TaNi<sub>6</sub>Sn [P4/mmm], with the lattice vectors of TaPt<sub>6</sub>Sn by r2SCAN+rVV10 → density of states within about 0.2 eV of the Fermi level 0.700 states/eV per atom
tetragonal TaNi<sub>3</sub>, (001) in-plane biaxial strain of -3.6%, no out-of-plane cell relaxation by BEEF-vdW → density of states within about 0.2 eV of the Fermi level 0.353 states/eV per atom, mean Fermi velocity 4.588 10⁵ m/s, energy relative to the unstrained cell 55.34 meV/atom, mean in-plane stress, positive in tension -21.25 GPa
Mo3N [P6322], on the lattice of Ti3N by r2SCAN → density of states within about 0.2 eV of the Fermi level 0.673 states/eV per atom
Sc2ZnAl [P4/mmm], +3% biaxial strain in the (110) plane by AM05 → density of states within about 0.2 eV of the Fermi level 0.686 states/eV per atom, mean Fermi velocity 3.391 10⁵ m/s